Computed values

At the harmonic transition-state theory on optB88-vdW//rev-vdW-DF2 level, the HI* + O* -> OH* + I* step on the Mo(111) slab (remark: the same calculation in rev-vdW-DF2 missed its lab check on barriers) shows a log10 of the forward rate constant in s⁻¹ (200 °C, per site at unit coverages) of 10.4, a log10 of the forward rate constant in s⁻¹ (300 °C, per site at unit coverages) of 10.8, a log10 of the forward rate constant in s⁻¹ (400 °C, per site at unit coverages) of 11.1 and a log10 of the backward rate constant in s⁻¹ (300 °C, per site at unit coverages) of -4.6. At the RPBE level, diffusion of the interstitial H along the coincidence interface of Al3Sc(111) with O-terminated α-quartz SiO2(0001) (matched at 3:4 surface cells, rotated by 30°, SiO2 strained by 1.7% and 1.7%) (remark: the same calculation in r2SCAN missed its lab check; an idealized interface; a lower structure may exist) shows a segregation energy from the same defect in bulk Al3Sc (negative if bound) of -1.23 eV.